DFT results

* NaRhS2 [R3m, no. 160]: PBEsol theoretical band gap 0.71 eV
* ScTiMn4 [P4/mmm, no. 123]: LDA theoretical band gap 0.00 eV